BaLa2CoS5 (space group I4/mcm) was studied in r2SCAN meta-GGA, where its minimum cobalt–sulfur bond distance d_min equals 2.26 Å, its minimum lanthanum–sulfur bond distance d_min equals 2.84 Å and its minimum barium–sulfur bond distance d_min equals 3.40 Å.
Within r2SCAN meta-GGA, B₆FeY₂ (space group Pbam) is found to have a NN B–B separation of 1.69 Å, a minimum iron–boron bond distance d_min of 2.28 Å and a minimum yttrium–boron bond distance d_min of 2.56 Å.
Within r2SCAN+rVV10, FrI₆K₅ (space group C2/m) is found to have a minimum potassium–iodine bond distance d_min of 3.40 Å and a minimum francium–iodine bond distance d_min of 3.77 Å.
Within r2SCAN meta-GGA, AgCaGe₂ (space group Pnma) is found to have a NN Ge–Ge separation of 2.47 Å, a minimum silver–germanium bond distance d_min of 2.65 Å and a minimum calcium–germanium bond distance d_min of 3.10 Å.
Ho3Pt (space group Pnma) was studied in r2SCAN meta-GGA, where its minimum holmium–platinum bond distance d_min equals 2.77 Å.
Within r2SCAN meta-GGA, AgInS₄Te (space group Imma) is found to have a minimum silver–sulfur bond distance d_min of 2.51 Å, a minimum indium–sulfur bond distance d_min of 2.62 Å and a minimum tellurium–sulfur bond distance d_min of 2.69 Å.
Within r2SCAN meta-GGA, ZrMn2Ni9 (space group P4/mmm) is found to have a minimum manganese–nickel bond distance d_min of 2.50 Å, a NN Ni–Ni separation of 2.50 Å and a minimum zirconium–nickel bond distance d_min of 2.56 Å.
Ta2CrAl3 (space group R-3m) was studied in r2SCAN meta-GGA, where its minimum chromium–aluminum bond distance d_min equals 2.52 Å and its minimum tantalum–aluminum bond distance d_min equals 2.96 Å.
Cu11Ga (space group Cmmm) was studied in r2SCAN meta-GGA, where its NN Cu–Cu separation equals 2.52 Å and its minimum copper–gallium bond distance d_min equals 2.56 Å.
Within r2SCAN meta-GGA, BiPd₆Pt (space group P4/mmm) is found to have a NN Pd–Pd separation of 2.75 Å, a minimum palladium–bismuth bond distance d_min of 2.81 Å and a minimum palladium–platinum bond distance d_min of 2.81 Å.
Within r2SCAN meta-GGA, GeIr₄Sn₃Sr₂ (space group P-4m2) is found to have a minimum iridium–germanium bond distance d_min of 2.59 Å, a minimum iridium–tin bond distance d_min of 2.59 Å and a minimum strontium–tin bond distance d_min of 3.41 Å.
Within r2SCAN meta-GGA, AlFe₂Mn (space group Immm) is found to have a minimum iron–manganese bond distance d_min of 2.53 Å and a minimum manganese–aluminum bond distance d_min of 2.56 Å.
InScSe₅Sr₂ (space group Cmc2₁) was studied in r2SCAN+rVV10, where its minimum indium–selenium bond distance d_min equals 2.50 Å, its minimum scandium–selenium bond distance d_min equals 2.61 Å and its minimum strontium–selenium bond distance d_min equals 3.09 Å.
Y2MgIr4Si3 (space group P-4m2) was studied in r2SCAN meta-GGA, where its minimum iridium–silicon bond distance d_min equals 2.36 Å, its minimum magnesium–iridium bond distance d_min equals 2.53 Å and its minimum yttrium–iridium bond distance d_min equals 3.09 Å.
La2HfO5 (space group C2/c) was studied in r2SCAN meta-GGA, where its minimum hafnium–oxygen bond distance d_min equals 2.07 Å and its minimum lanthanum–oxygen bond distance d_min equals 2.34 Å.
Within r2SCAN+rVV10, LaRb₃S₆Tm₂ (space group C2/m) is found to have a minimum thulium–sulfur bond distance d_min of 2.73 Å, a minimum lanthanum–sulfur bond distance d_min of 2.88 Å and a minimum rubidium–sulfur bond distance d_min of 3.24 Å.
NaTlWS4 (space group P21/m) was studied in r2SCAN+rVV10, where its minimum tungsten–sulfur bond distance d_min equals 2.18 Å, its minimum sodium–sulfur bond distance d_min equals 2.92 Å and its minimum thallium–sulfur bond distance d_min equals 3.21 Å.
Within r2SCAN meta-GGA, Al₃Pt₂Zn (space group Pmc2₁) is found to have a minimum platinum–aluminum bond distance d_min of 2.50 Å and a minimum zinc–aluminum bond distance d_min of 2.66 Å.
Cl₁₈CsLuNb₆ (space group P-31c) was studied in r2SCAN meta-GGA, where its minimum niobium–chlorine bond distance d_min equals 2.45 Å, its minimum lutetium–chlorine bond distance d_min equals 2.61 Å and its minimum cesium–chlorine bond distance d_min equals 3.85 Å.
Ca₂Cs₃O₆Pu (space group C2/m) was studied in r2SCAN+U, where its minimum plutonium–oxygen bond distance d_min equals 2.18 Å, its minimum calcium–oxygen bond distance d_min equals 2.43 Å and its minimum cesium–oxygen bond distance d_min equals 3.00 Å.
CN₇Ti₈ (space group Fm-3m) was studied in r2SCAN meta-GGA, where its minimum titanium–carbon bond distance d_min equals 2.10 Å and its minimum titanium–nitrogen bond distance d_min equals 2.12 Å.
Hf6PdIn2 (space group P-62m) was studied in r2SCAN meta-GGA, where its minimum hafnium–palladium bond distance d_min equals 2.70 Å and its minimum hafnium–indium bond distance d_min equals 3.01 Å.
C₂H₇CmO₈S (space group P-1) was studied in r2SCAN+rVV10, where its minimum hydrogen–oxygen bond distance d_min equals 0.98 Å, its minimum hydrogen–carbon bond distance d_min equals 1.08 Å, its minimum carbon–oxygen bond distance d_min equals 1.27 Å, its minimum oxygen–sulfur bond distance d_min equals 1.48 Å and its shortest Cm–O bond length equals 2.40 Å.
Within r2SCAN meta-GGA, InNiZnZr (space group F-43m) is found to have a minimum nickel–indium bond distance d_min of 2.77 Å, a minimum zirconium–nickel bond distance d_min of 2.77 Å and a minimum zirconium–zinc bond distance d_min of 2.77 Å.